First-principles data

According to rSCAN, the (0001) surface plane of gallium phosphide in R-3m, No. 166 (12.9-Å-thick slab) has a work function Φ of 4.6 eV. In the lab, GaP (F-43m) shows a work function of 4.7 eV.
At the revPBE level, RhPtO4 in Pmmm shows a density of states within about 0.4 eV of the Fermi energy of 0.568 states/eV per atom.
According to DFT-PBEsol, O8 Si1 Sn2 Ti1 in C2/m, No. 12 (remark: doubtful) has a m_e* of 1.70 m₀.
At the PET-MAD-S 1.6 (machine-learned potential) level, Al2 Ga3 In1 P6 in Cm, No. 8 shows a G_H of 44.52 GPa, a Hill-averaged Young's modulus of 111.8 GPa, a highest zone-center phonon frequency of the computed cell of 441.6 cm^-1 and a mixing energy relative to InGaP2 and AlGaP2 in the Cm structure of 5.168 meV atom⁻¹.
According to DFT-PBEsol, the (11-20) surface plane of Co2 Cu1 in P-3m1, No. 164 (6.2-Å-thick slab) has a work function Φ of 4.5 eV.
According to DFT-PBEsol, the (001) surface of HfSn in P213 (11.2 Å film) has a work function Φ of 3.9 eV.
According to DFT-PBE, the (010) surface of TiPdSi2 in Pmc21 (9.5 Å film) has a density of states within about 0.2 eV of the Fermi energy of 0.553 states/eV per atom.
According to DFT-PBEsol, Al5 As3 In1 P3 in Cm, No. 8 (remark: without LO-TO splitting) has a highest optical phonon frequency at Γ of 408 cm^-1.
According to DFT-PBE, Co-site Zn in Co2 Pd1 in P-3m1, No. 164 (12.5% Zn doping) has a cell length a of 2.651 angstrom, a c-axis lattice parameter of 6.314 angstrom, an avg. dopant–NN distance (12 neighbors) of 2.624 angstrom and a relative variation of the volume per atom of 1.911 %.
At the RPBE level, Ga substituting for Si in orthorhombic MgSiN2 in Pna21 (1 in 8) (remark: doubtful: it includes the strain energy of another functional's geometry) shows a substitution energy of 4.0 eV.
According to DFT-PBEsol, the (11-20) surface plane of Ti2AlN MAX phase (5.9-Å-thick slab) has a computed E_gap of 0.0 eV. In the lab, bulk Ti2AlN (MAX phase, P63/mmc) shows a band gap of 0 eV (a metal, no gap).
At the DFT-PBE level, the (11-20) surface plane of alpha-lithium aluminate (7.0-Å-thick slab) shows an E_vac − E_VBM of 5.7 eV.